Simulation summary

- SnSiO$_3$ (No. 13): r2SCAN+rVV10 bulk modulus B 49 GPa
- ZnGaAlS$_4$ (No. 82): r2SCAN bulk modulus B 51 GPa